Calculations on a parallel-plate capacitor of wurtzite-type Al$_{0.67}$Sc$_{0.33}$N(0001) with both W(110) plates grounded (8 cation planes thick, ordered alloy with zigzag chains of the rarer cation, bcc W strained to fit the film, abrupt single-domain model, with 1/3 N removed for each outermost cation at its top interface, polarized away from the top interface) with LDA on r2SCAN+rVV10 geometries (remark: not checked against measurements; includes any change in the interface's reconstruction) yield an energy change from the stoichiometric interface (relative to N2 at 0 K, uncorrected) of 2.29 eV per N removed.